Computed values

SnGeSe2 (#26) / HSE06 hybrid DFT / calculated band gap 1.1 eV
Na2Ba6Nb2O17P2 (#164) / HSE06 hybrid DFT / calculated band gap 4.7 eV
RuY2O6 (#14) / HSE06 hybrid DFT / calculated band gap 1.2 eV
NaTbO2 (R-3m) / HSE06 hybrid DFT (remark: 4f levels left out) / calculated band gap 5.8 eV